| compound | symmetry | case | functional | remark | energy relative to the Pmm2 ordering with 0% unlike pairs [meV per atom] |
|---|---|---|---|---|---|
| GaAlPt₂NiTi | Pmm2 | Pmm2 site ordering, fraction of unlike pairs = 50% | optPBE-vdW | doubtful: it includes the strain energy of another functional's geometry | -4.489 |